{"formula": "HfSn2GeO8", "sg": "P-4m2, #115", "xc": "HSE06", "calculated widest gap near the Fermi level [eV]": 3.348, "calculated gap between filled and empty levels [eV]": 3.348}